{"formula": "InSb₂Ti₆", "sg": "No. 189", "xc": "DFT-r2SCAN", "density of states within about 0.2 eV of the Fermi level [states/eV per atom]": 0.528}
{"formula": "GeNiSb", "sg": "No. 166", "case": "fixed NiSnSb cell", "xc": "DFT-r2SCAN", "density of states within about 0.2 eV of the Fermi level [states/eV per atom]": 0.573, "Drude plasma energy (mean over directions) [eV]": 5.603, "Drude plasma energy (in the basal plane) [eV]": 5.462, "Drude plasma energy (along c) [eV]": 5.877, "resistivity times mean free path, ρλ (mean over directions) [10⁻¹⁶ Ω m²]": 10.90, "resistivity times mean free path, ρλ (in the basal plane) [10⁻¹⁶ Ω m²]": 11.33}
{"formula": "TiNiPt5", "sg": "P4/mmm", "xc": "DFT-HSE06", "density of states within about 0.2 eV of the Fermi level [states/eV per atom]": 0.434, "spin polarisation near the Fermi level [%]": -32.86, "largest spin moment on one atom [μB]": 1.422}
{"formula": "AuGa2", "sg": "Ibam", "xc": "DFT-r2SCAN", "density of states within about 0.2 eV of the Fermi level [states/eV per atom]": 0.303}